| compound | symmetry | case | functional | remark | result |
|---|---|---|---|---|---|
| tetragonal InGa2PSb2 | #119 | on the lattice of InGa2PAs2 | r2SCAN | - | calculated lowest direct bandgap 0.320 eV |
| orthorhombic Ni2CuSn | #40 | +1.2% biaxial strain in the (001) plane | PBE | - | calculated Eg 0.00 eV |
| rhombohedral ZnSiN2 | #166 | +5.4% shear strain between [0001] and [11-20] | PBEsol | - | hole eff. mass (directional harmonic avg.) 0.654 m_e; strain energy per atom 5.004 meV atom⁻¹; shear stress component 3.385 GPa |
| MgZnIn4O8 | F-43m | on the lattice of ZnCdIn4O8 | PBE | - | calculated lowest direct bandgap 1.322 eV |
| Nb2TiVO8 | C2/m | - | PBE | - | DOS within ~0.4 eV of EF 0.479 states/eV per atom; spin polarization near EF 56.79 %; maximum spin magnetic moment on a single atom 1.793 μ_B |
| orthorhombic FeS2 | - | -0.8% uniaxial strain along [001] | PET-OMat-S (machine-learned potential) | - | strain energy per atom 0.769 meV atom⁻¹; longitudinal stress in uniaxial tension (+) or compression (−) -2.152 GPa |
| Sn2Si3 | Cm | - | r2SCAN | - | shortest bond length from Si to its first coordination sphere 2.373 Å; longest Si bond length in the first coordination shell 2.625 Å |
| KRbY2Cd2As4 | Cm | +3% biaxial strain in the (001) plane | PBEsol | doubtful | average electron effective mass 0.35 m_e |
| rhombohedral Hf2Nb3N5 | #166 | at 5 GPa | PET-MAD-S 1.6 (machine-learned potential) | - | atomic volume 11.0 Å³/atom |
| WNiAl10 | P312 | - | PET-OMat-S (machine-learned potential) | - | atomic volume 15.3 Å³/atom |
| monoclinic Th2MnN3 | #12 | - | MACE-MPA-0 (machine-learned potential) | - | atomic volume 14.4 Å³/atom |
| orthorhombic SnMoS5 | #31 | - | PBE | - | DOS within ~0.4 eV of EF 0.378 states/eV per atom |
| trigonal Mg6S3Te2Se | #157 | -0.5% biaxial strain in the (0001) plane | PET-OMAD-S (machine-learned potential) | - | strain energy per atom 0.276 meV atom⁻¹; mean in-plane normal stress in the tension-positive convention -0.340 GPa |
| tetragonal BaSrHf2O6 | #121 | - | PBEsol | - | atomic volume 13.9 Å³/atom |
| monoclinic InAlO3 | #8 | - | r2SCAN | doubtful: it includes the strain energy of another functional's geometry | ΔHf -2.44 eV/atom |
| monoclinic Cd5Se2Te3 | #8 | - | r²SCAN+D4 | - | average electron effective mass 0.09 m_e |